r2SCAN+U+rVV10 run on cesium chromium trichloride (space group No. 15) finished: electron mass (along b) = 2.9 m_e, electron mass (along a) = 6.8 m_e
r2SCAN+rVV10 run on C4H10Cl2N10Zn (space group C2/c) finished: electron mass (along c) = 9.5 m_e, electron mass (along b) = 21 m_e
r²SCAN run on ZnTiSb2O6 (space group Pm) finished: electron mass (along b) = 2.3 m_e, electron mass (at 5° from [101]) = 5.3 m_e, electron mass (at 4° from [10−1]) = 6.5 m_e
r²SCAN run on Li₂ZrTeO₆ (space group No. 146) finished: electron mass (in the ab plane) = 0.85 m_e, electron mass (along c) = 0.70 m_e
r²SCAN run on KFeNp₂S₄ (space group No. 63) finished: electron mass (along a) = 0.20 m_e, electron mass (along c) = 2.3 m_e
r2SCAN+U run on VH₂P₃O₁₀ (space group No. 14) finished: electron mass (along b) = 19 m_e
r2SCAN+rVV10 run on ε-gallium telluride (space group No. 187) finished: electron mass (in the ab plane) = 0.27 m_e, electron mass (along c) = 1.4 m_e
r²SCAN run on 6H-BaTcO3 (space group P63/mmc) finished: electron mass (in the ab plane) = 5.1 m_e, electron mass (along c) = 0.99 m_e
r2SCAN+U run on SrMnO₂Br (space group No. 63) finished: electron mass (along c) = 0.89 m_e, electron mass (along a) = 32 m_e
r²SCAN run on chalcopyrite zinc silicon nitride finished: electron mass (in the ab plane) = 0.34 m_e, electron mass (along c) = 0.35 m_e
r2SCAN+rVV10 run on C₁₁H₁₁N₃O₂ (space group No. 9) finished: electron mass (along b) = 4.0 m_e, electron mass (along c) = 5.0 m_e
r²SCAN run on Hf₂MoO₄(PO₄)₂ (space group No. 60) finished: electron mass (along c) = 1.3 m_e
r²SCAN run on CaB₉N (space group No. 166) finished: electron mass (in the ab plane) = 0.61 m_e, electron mass (along c) = 0.55 m_e
r²SCAN run on IrSi3P2 (space group P1) finished: electron mass (at 6° from [101]) = 0.14 m_e, electron mass (at 21° from [1−1−1]) = 0.71 m_e, electron mass (at 22° from [110]) = 1.4 m_e
r²SCAN run on RbSO₃F (space group No. 62) finished: electron mass (along a) = 0.56 m_e, electron mass (along c) = 0.57 m_e, electron mass (along b) = 0.59 m_e
r²SCAN run on CaZn3(CO3)4 (space group R32) finished: electron mass (in the ab plane) = 0.85 m_e, electron mass (along c) = 1.8 m_e